Task: estimate the r²SCAN+rVV10 result for the reaction O-Fe(C5H5)* + O3 → O-Fe(C5H5O3)* (oxidant's insertion; following O-H* + FeCp2 → O-Fe(C5H5)* + CpH; the grafted Fe is bonded to one O and one OH of the surface) on hydroxylated α-cristobalite SiO2(101) with 4.9 single silanols per nm² (surface cell area 1.63 nm²) (remark: not checked against measurements).
Answer: adsorption energy before reaction (negative if bound) -0.77 eV, reaction energy (from the separated reactants to the product) -1.38 eV and reaction energy (from the separated reactants to the product, at the best site found) -1.54 eV

Q: What does HSE06-D3(BJ)//r²SCAN+rVV10 give for the reaction N-SiI3* + NH3 → N-SiI2(NH2)* + HI (co-reactant's ligand exchange; following N-H* + SiI4 → N-SiI3* + HI; the grafted Si is bonded to one NH of the surface) on β-Si3N4(0001) with respective NH2 and NH surface densities of 6.0 and 6.0 nm⁻² (1.50 nm² surface cell) (remark: not checked against measurements)?
A: The adsorption energy before reaction (negative if bound) is -0.46 eV, the reaction energy (from the separated reactants to the separated products) is 0.28 eV, the reaction energy (from the separated reactants to the separated products, at the best site found) is 0.20 eV, the reaction energy (from the separated reactants to the adsorbed products, before desorption) is -0.14 eV and the desorption energy of the gaseous product is 0.42 eV.

Q: What does rev-vdW-DF2//r²SCAN+rVV10 give for the reaction Si-H* + Si(OEt)4 → Si-OEt* + SiH(OEt)3 (ligand's swap with surface hydrogen) on 2×1-reconstructed Si(100) surface with each dimer atom capped by a single hydrogen atom (1.18 nm² surface cell) (remark: not checked against measurements)?
A: The adsorption energy before reaction (negative if bound) is -0.61 eV, the reaction energy (from the separated reactants to the separated products) is 0.31 eV, the reaction energy (from the separated reactants to the separated products, at the best site found) is 0.24 eV, the reaction energy (from the separated reactants to the adsorbed products, before desorption) is -0.17 eV and the desorption energy of the gaseous product is 0.48 eV.

Q: What does HSE06-D3(BJ)//r²SCAN+rVV10 give for the reaction Ge-H* + AlMe3 → Ge-Me* + AlHMe2 (ligand's swap with surface hydrogen) on H-covered Ge(100)-(2×1) at 1 ML (one H per dimer atom) (surface cell area 1.28 nm²) (remark: not checked against measurements)?
A: The adsorption energy before reaction (negative if bound) is -0.71 eV, the reaction energy (from the separated reactants to the separated products) is 0.13 eV, the reaction energy (from the separated reactants to the adsorbed products, before desorption) is -0.63 eV and the desorption energy of the gaseous product is 0.76 eV.

Q: What does HSE06-D3(BJ)//r²SCAN+rVV10 give for the ligand transfer F* + B(OCH3)3 → OCH3* + BF(OCH3)2, which hands OCH3 to a top Ga atom (originally bonded to 3 F and 2 O) on fluorinated β-Ga2O3(010) with 11.6×10¹⁴ F/cm² (surface unit cell of 1.37 nm²) (remark: not checked against measurements; the surface is metastable, as it has a lower form)?
A: The adsorption energy before reaction (negative if bound) is -1.85 eV, the reaction energy (from the separated reactants to the separated products) is -0.20 eV, the reaction energy (from the separated reactants to the adsorbed products, before desorption) is -0.38 eV, the desorption energy of the gaseous product is 0.19 eV and the reaction energy (from the separated reactants to the separated products, in the surface's lowest form found) is -0.37 eV.

Q: What does HSE06-D3(BJ)//r²SCAN+rVV10 give for the reaction H2(g) + Cl* → H* + HCl(g) (exchange with a surface group; the molecule's H atom bonds to the surface group's Cl atom, and the rest of the molecule stays on the surface) at a surface Al atom on otherwise clean AlN(11-20) (H on an adjacent N atom, 1.07 nm² surface cell) (remark: not checked against measurements)?
A: The adsorption energy before reaction (negative if bound) is -0.35 eV and the reaction energy (from the separated reactants to the separated products) is 1.88 eV.

Q: What does rev-vdW-DF2//r²SCAN+rVV10 give for the etch step HBr(g) → Br (on 1 Zr) + H (on 1 O) (HBr splitting its H-Br bond, starting over Zr and O) on hydroxylated monoclinic ZrO2(-111) at 2.3 terminal OH nm⁻², 2.3 bridging OH nm⁻² and 2.3 H2O nm⁻² (1.33 nm² supercell) (remark: not checked against measurements)?
A: The adsorption energy before reaction (negative if bound) is -0.37 eV, the reaction energy (from the separated reactants to the product) is -1.40 eV and the energy of the same dissociation (from the separated reactants to its lowest product found, which may be bonded otherwise than in the equation) is -1.46 eV.

Task: estimate the ωB97M-V//r²SCAN+rVV10 with a CCSD(T) cluster correction result for the reaction Si2H6(g) + Cl* → SiH3* + SiH3Cl(g) (exchange with a surface group; the two bonds swap partners) at a surface Sn atom next to Ge on chlorine-covered germanium (001) 2×1 surface (surface cell area 2.56 nm²) (remark: not checked against measurements).
Answer: adsorption energy before reaction (negative if bound) -0.42 eV, reaction energy (from the separated reactants to the separated products) -0.82 eV, reaction energy (from the separated reactants to the adsorbed products, before desorption) -1.03 eV and desorption energy of the gaseous product 0.21 eV

Q: What does rev-vdW-DF2//r²SCAN+rVV10 give for the ligand transfer F* + HCOOH → HCOO* + HF, which hands HCOO to a top Ga atom (originally bonded to 5 F) on fivefold-coordinated site on GaF3(01-12) (surface unit cell of 2.01 nm²) (remark: not checked against measurements)?
A: The adsorption energy before reaction (negative if bound) is -1.64 eV, the reaction energy (from the separated reactants to the separated products) is -0.96 eV, the reaction energy (from the separated reactants to the adsorbed products, before desorption) is -2.17 eV and the desorption energy of the gaseous product is 1.22 eV.

Task: estimate the HSE06-D3(BJ)//r²SCAN+rVV10 result for the reaction O-La(iPrCp)2* + H2O → O-La(iPrCp)(OH)* + iPrCpH (co-reactant's ligand exchange; following O-H* + La(iPrCp)3 → O-La(iPrCp)2* + iPrCpH; the grafted La is bonded to one O and two OH of the surface) on hydroxylated hexagonal La2O3(0001), with 10.0 OH per nm² (1.20 nm² cell) (remark: not checked against measurements).
Answer: adsorption energy before reaction (negative if bound) -0.70 eV, reaction energy (from the separated reactants to the separated products) 1.23 eV, reaction energy (from the separated reactants to the separated products, at the best site found) 0.61 eV, reaction energy (from the separated reactants to the adsorbed products, before desorption) 0.02 eV and desorption energy of the gaseous product 1.20 eV

Task: estimate the RPBE//r²SCAN+rVV10 result for the etch step (*Si)2SiCl2 + HCl(g) → (*Si)SiCl3 + *SiH (HCl breaking the Si-Si back bond; once the site has reacted with 1 HCl) on Si0.5Ge0.5(100)-(2×1), with one Cl on each dimer atom (at the Si that starts bonded to Cl at 2.06, Cl at 2.07, Si at 2.36 and Si at 2.38 Å, whose 2.38 Å bond breaks, 1.22 nm² cell) (remark: not checked against measurements; includes the strain of a crowded layer; one random arrangement of the alloy).
Answer: adsorption energy before reaction (negative if bound) 0.07 eV and reaction energy (from the separated reactants to the product, at the best site found) 0.04 eV

Q: What does rev-vdW-DF2//r²SCAN+rVV10 give for the reaction O-H* + InCl3 → O-InCl2* + HCl (first ligand exchange) on hydroxylated bixbyite In2O3(111), OH_br density = 3.4 nm⁻² (br = bridging) (surface cell area 1.78 nm²) (remark: not checked against measurements)?
A: The adsorption energy before reaction (negative if bound) is -2.26 eV, the reaction energy (from the separated reactants to the separated products) is -0.27 eV, the reaction energy (from the separated reactants to the separated products, at the best site found) is -0.60 eV, the reaction energy (from the separated reactants to the adsorbed products, before desorption) is -0.69 eV and the desorption energy of the gaseous product is 0.42 eV.

Q: What does rev-vdW-DF2//r²SCAN+rVV10 give for the etch step SF6(g) → F (on 1 W) + SF5 (on 1 O) (SF6 breaking its S-F bond) on clean m-WO3(001) (surface unit cell of 1.08 nm²) (remark: not checked against measurements)?
A: The adsorption energy before reaction (negative if bound) is -0.30 eV, the reaction energy (from the separated reactants to the product) is -0.15 eV and the energy of the same dissociation (from the separated reactants to its lowest product found, which may be bonded otherwise than in the equation) is -0.27 eV.

Task: estimate the ωB97M-V//r²SCAN+rVV10 result for the ligand transfer F* + AlCl(CH3)2 → Cl* + AlF(CH3)2, which hands Cl to a top Hf atom (originally bonded to 6 F) on amorphous form of HfOF2 (surface unit cell of 1.39 nm²) (remark: not checked against measurements; one site of one small amorphous model).
Answer: adsorption energy before reaction (negative if bound) -2.02 eV, reaction energy (from the separated reactants to the separated products) 0.04 eV, reaction energy (from the separated reactants to the adsorbed products, before desorption) -2.15 eV and desorption energy of the gaseous product 2.19 eV

Task: estimate the r²SCAN+rVV10 result for the etch step (*C)2(*CH)CH + CF3(g) → (*C)2(*CH)C• + CHF3(g) (CF3• taking H) on diamond(100)-(2×1) with 1 H per dimer carbon (2 per dimer) (1.01 nm² supercell) (remark: not checked against measurements).
Answer: adsorption energy before reaction (negative if bound) -0.19 eV, reaction energy (from the separated reactants to the separated products) -0.07 eV, reaction energy (from the separated reactants to the adsorbed products, before desorption) -0.37 eV and desorption energy of the gaseous product 0.31 eV

Task: estimate the RPBE//r²SCAN+rVV10 result for the reaction SiH2(g) + H* → SiH3* (insertion in a surface bond) at a surface In atom on H-covered InN(0001) (H on three top atoms in four, 1.30 nm² cell) (remark: not checked against measurements; a structure isn't fully relaxed).
Answer: adsorption energy before reaction (negative if bound) -1.50 eV and reaction energy (from the separated reactants to the product, at the best site found) -2.60 eV